a-InGaZnO4 (low density, 5.53 g/cc), In atom (with a share of the trapped electrons; neighbours O at 2.11, 2.13 and 2.41 Å; nearest metal Zn at 2.61 Å; 4.38 Å from the defect) at interstitial H (charge -1; as a hydroxyl; nearest metals Zn at 2.5 Å, Zn at 2.5 Å, Zn at 2.7 Å, Zn at 3.2 Å and Zn at 3.6 Å) | r²SCAN (remark: not checked against measurements; a learned potential made the glass; it may ionize in a larger cell; metals trap two of the electrons, and in HSE06 such forms are almost never as stable as charge +1; includes a lasting rearrangement of the glass; without the cell's charged background, about 0.2 eV higher per unit of positive charge; with the core hole its sign may differ) | initial-state In 1s binding-energy shift (relative to its element's mean in the defect-free film): -0.19 eV | initial-state In 1s binding-energy shift (relative to the same atom without the defect): 0.07 eV